| Crystal | Space group | System | Method | Remark | Result |
|---|---|---|---|---|---|
| monoclinic Zr3FeCu | C2/m | (1 1 0) surface, 9.1 Å thick film | r2SCAN | - | work function φ 3.24 eV |
| tetragonal V7Cr | I4/mmm | (1 0 0) surface, 8.3 Å thick film | vdW-DF-C09 | - | DOS near E_F (about ±0.2 eV) 1.466 states/eV per atom |
| tetragonal La4PdAg3 | P4/mmm | - | AM05 | doubtful: it includes the strain energy of another functional's geometry | formation energy from the elements -0.29 eV per atom |
| tetragonal YCoBN | P4/nmm | neutral antisite Co on the Y sublattice, cell size N_atoms = 32 | PBEsol | doubtful: this method may have relaxed the cell to another structure than the given one | DOS near E_F (about ±0.4 eV) 0.482 states/eV per atom; spin polarization near the Fermi level -9.01 %; net spin magnetisation per cell 2.005 μB; max. atomic spin moment m_s 2.000 μB |
| trigonal Ni2AuCuSn4 | P-3m1 | substitutional Zn on the Sn site (next to 3 Cu and 3 Ni), site fraction 1/16 | r²SCAN+SOC | doubtful: it includes the strain energy of another functional's geometry | energy of substitution 0.61 eV |
| AuSb | Pnma | (010) surface, 7.6 Å film | HSE06 | - | calculated band-gap energy 0.00 eV |
| rhombohedral MgLuAlO4 | R3m | neutral O-site vacancy (next to 1 Al), cell size N_atoms = 28 | HSE06 | - | calculated maximum gap around the Fermi energy 2.740 eV; calculated energy of the lowest unoccupied state relative to the highest occupied state 2.740 eV |
| Y3Pd12Ag | P4/mmm | neutral Pd vacancy (site 1 of 5), 32-atom cell | LDA | - | DOS near E_F (about ±0.4 eV) 0.710 states/eV per atom |